Computed values

rhombohedral InGaO3 [R-3, No. 148], uniaxial [11-20] strain of -1.5%
functional: PET-OMat-S (machine-learned potential)
strain energy: 1.637 meV atom⁻¹
longitudinal stress in uniaxial tension (+) or compression (−): -2.981 GPa